Simulation summary

vacuum-separated Hf₀.₅Zr₀.₅O₂ (110) slab containing 2 cation planes and constructed from the nonpolar orthorhombic structure (space group Pbcn), indices based on a 5.0 × 5.7 × 5.2 Å unit cell, layered Hf/Zr ordering, bare surfaces by r2SCAN+rVV10 (remark: not checked against measurements; the film left that phase as it relaxed, and what it became depends on the search) => mean metal–ligand bond distance ⟨d⟩ in metal layer 1 numbered from the surface and averaged over the two faces 2.081 Å
freestanding HfO₂ membrane with (010) faces and 6 cation layers, derived from the monoclinic P21/c polymorph, adsorbate-free (2 × 1) surface unit cell by r2SCAN+rVV10 (remark: not checked against measurements) => mean metal–ligand bond distance ⟨d⟩ in metal layer 1 numbered from the surface and averaged over the two faces 2.078 Å, mean metal–ligand bond distance ⟨d⟩ in metal layer 2 numbered from the surface and averaged over the two faces 2.128 Å, mean metal–ligand bond distance ⟨d⟩ in metal layer 3 numbered from the surface and averaged over the two faces 2.118 Å